Mg10Ir19B16 (I-43m): calculated and measured properties

### Band gap
| source | value | notes |
|---|---|---|
| r2SCAN meta-GGA | 0.00 eV | calculated |
| measured | 0 eV | a metal, no gap |